Calculated properties

According to r2SCAN+rVV10, As2TeSe6 in C2/m has an elastic constant (C11) of 44.6 GPa, an elastic constant (C12) of 33.9 GPa, an elastic constant (C13) of 32.4 GPa, an elastic constant (C22) of 95.1 GPa, an elastic constant (C23) of 26.5 GPa and an elastic constant (C33) of 62.5 GPa.